First-principles data

* hydroxylated monoclinic ZrO2(-111), with 4.5 bridging OH per nm², surface Zr atom (bonded to 6 O, and to O of the adsorbate; 1.3 Å below the adsorbate-free surface's top heavy atom) beside intact adsorbed H2O2, coverage 0.75 per nm²: PBEsol ΔSCF on r²SCAN+rVV10 geometries (remark: its lab check passed, but had no case like this; at best metastable, as a reacted form is lower; a bond of the surface opens; less sure for a transition metal in a compound) Zr 3d5/2 binding energy shift relative to the substrate peak 0.29 eV